Computed values

Task: estimate the r2SCAN+rVV10 result for Sn4Na3Cl12 [Im-3, No. 204].
Answer: volume 29 Å³ per atom

Q: What does r2SCAN+U give for InFeNaF6 [P4_2nm, No. 102]?
A: The electron mass (in the ab plane) is 0.59 m_e and the electron mass (along c) is 0.56 m_e.

Task: estimate the r2SCAN result for BaTe3O7 [P2_1/c, No. 14].
Answer: energy above hull 0.0 meV/atom, cohesive energy 4.17 eV/atom, density 5.73 g/cm³ and formation energy with spin-orbit coupling -1.547 eV/atom

Q: What does r2SCAN+rVV10 give for NiTiTe2 [Cmce]?
A: The unscreened plasma energy of free electrons is 1.83 eV, the least unscreened plasma energy over polarisations is 0.93 eV, the lowest plasmon is 17.77 eV, the sunlight absorbed by an opaque piece is 57 %, the daylight through a 10 nm film is 34 % and the width of hyperbolic range is 0.00 eV.

Task: estimate the r2SCAN result for TiCu2K2S4 [P4_2/mcm, No. 132].
Answer: field gradient Vzz (S) 5.29 ×10²¹ V/m², field gradient's asymmetry (S) 0.43, quadrupole coupling size (S) 8.88 MHz and highest NQR line (S) 4.58 MHz

Q: What does r2SCAN give for Mg3Ca [Cmcm, No. 63]?
A: The reflectance (450 nm) is 76 %, the reflectance (550 nm) is 82 %, the reflectance (633 nm) is 82 % and the reflectance (650 nm) is 82 %.

Task: estimate the r2SCAN result for Cu5Rb3O4 [P2_1/c, No. 14].
Answer: electron density of states mass 1.7 m_e, effective density of conduction states at 300 K 5.4e+19 per cm³, distance to the next conduction band 0.00 eV, hole mass 7.2 m_e, hole density of states mass 8.0 m_e and effective density of valence states at 300 K 5.6e+20 per cm³

Task: estimate the r2SCAN result for HgPt5P [P4/mmm, No. 123].
Answer: shear modulus 57.0 GPa, Young's modulus 157 GPa, Poisson ratio 0.38, density 18 g/cm³, hydrostatic bulk modulus 217 GPa and universal anisotropy index 1.6